First-principles data

DFT-PBEsol predicts that MoCrSi2S2 [P2/m, #10] (remark: not the ground state) has an average distance from the Si site to its 3 nearest neighbors of 2.509 Å.

DFT-PBEsol predicts that YSi2 [P6/mmm] (on the lattice of YGa2) (remark: doubtful) has an average distance from the Si site to its 3 nearest neighbors of 2.402 Å.